Calculated properties

- hydroxylated (101) face of α-cristobalite SiO₂ with 4.9 OH nm⁻² present as single silanols, band of the symmetric C-H stretch of CH3 bonded to N (6 modes per cell) at the reacting site after the step B-O-H* + Hf(NMe2)4 → B-O-Hf(NMe2)3* + HNMe2 (earlier: BCl3 binds at O-H and loses Cl as HCl, then H2O replaces the grafted group's Cl with OH, releasing HCl (twice)), in-plane cell area of 1.6 nm²: rev-vdW-DF2 (remark: not checked against measurements; the product may have lower forms) IR intensity per cell with the field normal to the surface 180 km/mol